DFT results

LDA run on BCT-zinc oxide finished: ΔHf = -1.69 eV atom⁻¹ [observed: ZnO (wurtzite, P63mc): formation enthalpy -83.17 kcal/mol]
SevenNet-0+D3(BJ) (machine-learned potential) run on BiSc3O6 (R3, rhombohedral) finished: ΔHf = -3.06 eV atom⁻¹
optB88-vdW run on TiWAl6 (C2/m, monoclinic) finished: ΔHf = -0.30 eV atom⁻¹
WC run on L12 TiPt3 (Pm-3m) finished: ΔHf = -0.88 eV atom⁻¹
MS2 run on MnNiInSn (F-43m) (remark: doubtful: it includes the strain energy of another functional's geometry) finished: ΔHf = 0.26 eV atom⁻¹
PET-OMat-S (machine-learned potential) run on MgZn4S5 (R3m) finished: ΔHf = -0.93 eV atom⁻¹
LDA run on GeBi4Te7 (P-3m1, trigonal) (remark: doubtful: it includes the strain energy of another functional's geometry) finished: ΔHf = -0.17 eV atom⁻¹ [observed: formation enthalpy -191 kJ/mol]
TPSS run on B5As2Sb3 (R3m, rhombohedral) (remark: doubtful: it includes the strain energy of another functional's geometry) finished: ΔHf = 0.29 eV atom⁻¹